compound; space group; system; theory; remark; ²⁷Al quadrupolar coupling constant [MHz]; Voronoi atomic spin population ρ [electrons]
wurtzite aluminum nitride; P6₃mc; Ge_Al-Mg_Al associate, charge -1, spin 1/2, about C1 symmetry, nucleus: Al with 4 N at 1.83 to 1.91 Å, 3.21 Å from the atom with the most spin; PBEsol on HSE06 geometries; this charge is never the stable one; -4.66; 0.010